First-principles data

Crystal, Case, Method, Remark, Segregation energy from a substitutional site in bulk CuAl2 (negative if bound) [eV]
In substituting for Al at the Σ5 (310)[001] symmetric tilt grain boundary in θ-CuAl2, "substituting on the most compressed Al site, one solute atom per 0.91 nm²", r2SCAN, not checked against measurements, 0.49